Simulation summary

We ran r2SCAN+U on RuScNi<sub>2</sub>Ba<sub>4</sub>O<sub>12</sub> (R3m, rhombohedral) and found that its shear modulus is 59 GPa and its Young's modulus is 152 GPa.
We ran r²SCAN on the lead titanium oxide PbTiO<sub>3</sub> (Pbcm, orthorhombic) and found that its shear modulus is 25 GPa and its Young's modulus is 62 GPa. When PbTiO3 (P4mm) is measured, the Young's modulus is 81 GPa (298 K).
We ran r2SCAN+U on the cobalt iron vanadium oxide CoFe<sub>3</sub>V<sub>2</sub>O<sub>10</sub> (C2, monoclinic) and found that its shear modulus is 47 GPa and its Young's modulus is 126 GPa.
We ran r²SCAN on MnAl2VTeSe4 (Pm) and found that its shear modulus is 16 GPa and its Young's modulus is 40 GPa.
We ran r²SCAN on the cobalt copper beryllium silicide Co<sub>3</sub>CuBeSi<sub>3</sub> (R3, rhombohedral) and found that its shear modulus is 112 GPa and its Young's modulus is 286 GPa.
We ran r2SCAN+rVV10 on Al<sub>2</sub>CdGeAs<sub>4</sub> (I-42m, tetragonal) and found that its shear modulus is 38 GPa and its Young's modulus is 96 GPa.
When AgBI<sub>4</sub> (Cmcm, orthorhombic) is calculated with r²SCAN, the shear modulus is 7 GPa and the Young's modulus is 19 GPa.
We ran r2SCAN+rVV10 on RbLi5Ca3B21F6 (P4/mmm) and found that its shear modulus is 63 GPa and its Young's modulus is 156 GPa.
When the lithium bismuth oxide LiBiO<sub>3</sub> (R-3, rhombohedral) is calculated with r²SCAN, the shear modulus is 20 GPa and the Young's modulus is 56 GPa.
When the Fe-Ag compound FeAg (P4/mmm, tetragonal) is calculated with r²SCAN, the shear modulus is 48 GPa and the Young's modulus is 127 GPa.
When inverse Heusler GaCoFe<sub>2</sub> is calculated with r²SCAN, the shear modulus is 58 GPa and the Young's modulus is 156 GPa.
When the silver nickel oxide Ag<sub>3</sub>Ni<sub>2</sub>O<sub>6</sub> (C2/m, monoclinic) is calculated with r²SCAN, the shear modulus is 32 GPa and the Young's modulus is 88 GPa.
We ran r2SCAN+rVV10 on the La-Th-Pu compound La<sub>2</sub>Th<sub>2</sub>Pu (R-3m, rhombohedral) and found that its shear modulus is 28.5 GPa and its Young's modulus is 66.4 GPa.
When Co<sub>2</sub>Li<sub>3</sub>As<sub>2</sub>Cl (I4/mmm, tetragonal) (no spin) is calculated with r²SCAN, the shear modulus is 35.1 GPa and the Young's modulus is 86.3 GPa.
We ran r2SCAN+rVV10 on Cr<sub>4</sub>K<sub>4</sub>Te<sub>7</sub>Se (R3m, rhombohedral) and found that its shear modulus is 25 GPa and its Young's modulus is 62 GPa.
We ran r²SCAN on the La-Co-Sn compound La<sub>2</sub>CoSn<sub>4</sub> (Amm2, orthorhombic) and found that its shear modulus is 36 GPa and its Young's modulus is 90 GPa.